Compound  Symmetry  Case  Theory  Remark  Result
ordered Mg0.6Zn0.4O  #71  point defect As_O (site 1 of 3), 10% As doping  PBEsol  -  lattice constant a 3.148 Å; lattice parameter b 4.208 Å; lattice parameter c 16.60 Å; average nearest-neighbor distance at the 6-coordinate dopant site 2.599 Å; relative change in volume per atom 15.66 %
TiTaS2Te2  #12  two-dimensional structure, layer count 1  PBE+D3(BJ)  -  cleaving energy 0.54 J/m²
ordered In0.75Ga0.25Se  #6  -  optB88-vdW  -  E_form -0.57 eV atom⁻¹
TaFe2  #227  point defect Nb_Ta, 1 of 8 replaced  r2SCAN  doubtful: it includes the strain energy of another functional's geometry  ΔE_sub 0.24 eV